First-principles data

When the reaction Ir(C2H4)2(acac)* → Ir(CH3C(O)CC(CH3)O)(C2H4)2* + H* on Ir(111) precovered with 5.6 CO per nm² (1.61 nm² cell, acac: acetylacetonate) is calculated with harmonic transition-state theory on RPBE//rev-vdW-DF2 (remark: the barrier may be too high, as the path starts above the reactants' lowest state; may be too fast, as any rise to the separated fragments isn't counted; the reactant is unbound in this method, so this means little), the log10 k_fwd (s⁻¹) at 200 °C is 1.6, the log10 k_fwd (s⁻¹) at 300 °C is 3.4 and the log10 k_fwd (s⁻¹) at 400 °C is 4.8.

When the reaction Ru(CH2CHCHCH2)(PhEt)* → Ru(CH2CHCHCH2)* + PhEt* on Ru(10-11) (PhEt: ethylbenzene) is calculated with harmonic transition-state theory on optB88-vdW//rev-vdW-DF2 (remark: the same calculation in rev-vdW-DF2 missed its lab check on barriers; an adsorbate's ring lies on the surface, and has nearly left its metal), the log10 k_fwd (s⁻¹) at 200 °C is 10.7, the log10 k_fwd (s⁻¹) at 300 °C is 11.0 and the log10 k_fwd (s⁻¹) at 400 °C is 11.2.

When an In atom (bonded to 6 O; 3.24 Å from the defect) at an O vacancy holding one H (charge +1; as H on metal; the missing O was bonded to 2 In and 1 Ga; nearest metals In at 1.9 Å, Ga at 2.0 Å, In at 2.5 Å, In at 3.4 Å and In at 3.4 Å) in amorphous oxide of In and Ga in the atomic ratio 2:1 is calculated with LAK on r2SCAN geometries (remark: such values missed their lab check, which had only other elements; a learned potential made the glass), the ¹¹⁵In quadrupolar coupling constant C_Q is -56 MHz.

We ran RPBE//rev-vdW-DF2 on the reaction SiH2I2* → SiH2I* + I* on Ni-terminated δ-Ni2Si(100) (axes b < a < c) precovered with 5.7 I per nm² (supercell area of 1.05 nm²) (remark: an adsorbed state may be short-lived; a lower path, on which other bonds change too, may exist) and found that its reverse activation barrier from the separately adsorbed products is 0.65 eV.

We ran HSE06 on Mg on Si's site next to Sn on Si's site in alpha-quartz SiO2 [P3221] (charge -1, spin 1/2, about C1 symmetry, nucleus: O with 1 Sn at 1.93 Å and 1 Mg at 2.01 Å, with the most spin) (remark: HSE06, which gave the structure, may spread the hole too far) and found that its net p-electron spin within the atom's projector augmented-wave sphere is 0.526 electrons.

We ran r2SCAN+rVV10//rev-vdW-DF2 on Br transfer from adsorbed SiHBr₃ to the Si/Ti-terminated C54-TiSi₂(131) surface (unit cell with a < b < c) to give SiHBr₂* and Br* (remark: the same calculation in rev-vdW-DF2 missed its lab check; it probably has a faster way to split; further bonds break past the saddle) and found that its activation energy (Ea) relative to the adsorbed reactant state is 0.16 eV and its transition-state energy relative to the gas-phase reactant is -1.05 eV.

We ran HSE06 on r2SCAN+rVV10 geometries on Pca2₁ HfO₂ with 6.25% Mg on cation sites, compensated by vacancies on 3.12% of O sites ((111) film, +2% biaxial strain, Hf₃₀Mg₂O₆₂ SQS cell, homogeneous polarization switching via Pbcm with O crossing the cation planes) (remark: not checked against measurements) and found that its ferroelectric switching energy barrier is 204.3 meV per formula unit.

We ran PBEsol on wurtzite AlN with 8.33% Zn and 8.33% Sn on the cation sublattice (stress-free, single Al₄₀Zn₄Sn₄N₄₈ special quasirandom structure, lowest-barrier path found without constraints for polarization reversal in 48 formula units) (remark: not checked against measurements) and found that its ferroelectric switching energy barrier is 90.5 meV per formula unit.